| Crystal | System | Theory | ¹³C hyperfine tensor eigenvalue with the smallest absolute value [MHz] | Intermediate-magnitude principal value of the ¹³C hyperfine tensor [MHz] | Principal ¹³C hyperfine coupling constant of largest magnitude [MHz] | Core-polarization correction to the ¹³C Fermi-contact hyperfine coupling [MHz] |
|---|---|---|---|---|---|---|
| 4H-SiC | Fᵢ-Mg_Si, 4H polytype, charge +1, spin 1, on the quasi-cubic site of Si, about Cs symmetry, nucleus: C with 3 Si at 1.85 to 1.87 Å and 1 Mg at 2.12 Å, with the most spin, mean of 2 alike | hybrid DFT (HSE06) | -0.58 | -0.95 | 78.6 | -30.7 |